DFT results

- Fe6Ge5 in C2/m: r²SCAN elongation of the Wulff shape 1.12, flatness of the crystal's equilibrium form 1.076, largest {hkl} Wulff area fraction 25 %, mean surface energy of the equilibrium morphology 1.23 J/m², 5 nm particle formation energy 0.177 eV/atom, sphericity of the equilibrium crystal shape 0.94
- HfZr5C5 in C2/m: r²SCAN elongation of the Wulff shape 1.06, flatness of the crystal's equilibrium form 1.07, largest {hkl} Wulff area fraction 35.9 %, mean surface energy of the equilibrium morphology 1.76 J/m², 5 nm particle formation energy -0.706 eV/atom, sphericity of the equilibrium crystal shape 0.81